| formula | symmetry | theory | result |
|---|---|---|---|
| LaCoGe<sub>2</sub> | Cmcm | PBEsol | energy of formation -0.74 eV per atom |
| TiTaMoIr | F-43m | WC | density of states within about 0.2 eV of the Fermi level 0.315 states/eV per atom; mean Fermi velocity 4.048 10⁵ m/s |